Computed values

crystal; symmetry; system; theory; remark; calculated energy gap [eV]
ordered Ge0.4Si0.6; R3m; -; DFT (PBEsol); -; 0.4
TaHf2CN2; I4/mmm; -; SCAN; -; 0.0
InAl2N3; P-3m1; at 12 GPa; hybrid DFT (HSE06); -; 4.2
rubidium sodium thallium iodide (Rb2NaTlI4); P2/m; -; DFT (r2SCAN); -; 3.8
ZrV5C6; P4/mmm; -; HSE12; -; 0.0
intermetallic CoPdNi4; P3m1; [11-20] axis strained by +2.4%, remaining dimensions unchanged; HISS; doubtful: the cell isn't fully relaxed; 0.0
rubidium sodium calcium fluoride (Rb2NaCaF6); Fm-3m; external pressure of 12 GPa; AM05; doubtful: a missing or small moment may come from starting with too little spin, or none; 0.0
In3AlGa2P5Bi; Cm; -; MS-PBEl; doubtful: the gap is so narrow that the bands may be crossed or inverted; 0.1